Calculated properties

We ran a mean-field microkinetic model on rev-vdW-DF2 (worse than guessing on published processes) on NiSi thermal ALD on Ni/Si-terminated NiSi(111) using CpNi(NO) followed by SiH₃Cl (doses: 10 Pa for 2 s then 100 Pa for 10 s, with 5 s purges) (remark: this model missed its lab check; the model has no sink for the precursor's carbon, so any that stays limits growth; some by-products' volatility is assumed; saturation is unsure, as dense layers rebuild the surface; no growth of NiSi, with solid Si3N4 favoured; that may be false, as this functional puts deposition too far uphill; not yet steady) and found that its net Ni deposition per ALD cycle at 200 °C is 0.016 atoms/nm² and its net Si deposition per ALD cycle at 200 °C is 0.0094 atoms/nm².
We ran a mean-field microkinetic model on optB88-vdW//rev-vdW-DF2 (worse than guessing on published processes) on thermal ALD of NiSi2 on Si-terminated NiSi2(111) from NiCp2, then SiHCl3, then H2 (doses: 10 Pa for 2 s then 100 Pa for 10 s then 100 Pa for 10 s, with 5 s purges) (remark: this model missed its lab check; growth from the precursor alone may be false; the model has no sink for the precursor's carbon, so any that stays limits growth; saturation is unsure, as dense layers rebuild the surface; no growth of NiSi2, with solid SiC favoured; that may be false, as this functional puts deposition too far uphill) and found that its net Ni deposition per ALD cycle at 100 °C is 0.00 atoms/nm² and its net Si deposition per ALD cycle at 100 °C is 0.00 atoms/nm².
We ran a mean-field microkinetic model on rev-vdW-DF2 (worse than guessing on published processes) on thermal ALD of Ni2Si on Ni-terminated δ-Ni2Si(100) (axes b < a < c) from Ni(iPr-amd)2, then SiH3Cl (doses: 10 Pa for 2 s then 100 Pa for 10 s, with 5 s purges, iPr-amd: N,N'-diisopropylacetamidinate) (remark: this model missed its lab check; growth from the precursor alone may be false; the model has no sink for the precursor's carbon, so any that stays limits growth; saturation is unsure, as dense layers rebuild the surface; self-limited growth, off the film's composition, with solid C favoured; may be a numerical spike) and found that its net Ni deposition per ALD cycle at 100 °C is 2.4 atoms/nm² and its net Si deposition per ALD cycle at 100 °C is 2.5 atoms/nm².